Computed values

At the HISS level, V_O + 2 H near the amorphous HfO$_{2}$/amorphous SiO$_{2}$ interface, model 2 (0.3 Å into the amorphous HfO2 from interface 1) (remark: one site in one model; a metastable level in HSE06; the same calculation in HSE06 missed its lab check) shows an E(+1/0) − E$_{V}$, with E$_{V}$ of amorphous HfO$_{2}$ of 2.30 eV.
At the r2SCAN meta-GGA level, Al substituting for Hf near the a-HfO$_{2}$/a-Al$_{2}$O$_{3}$ interface (2.2 Å into the amorphous HfO2 from interface 2, at a site bonded to 6 O) (remark: one site in one model; a metastable level in HSE06; not converged with the cell's size; the same calculation in HSE06 missed its lab check) shows an E(0/-1) − E$_{V}$, with E$_{V}$ of amorphous HfO$_{2}$ of 0.65 eV.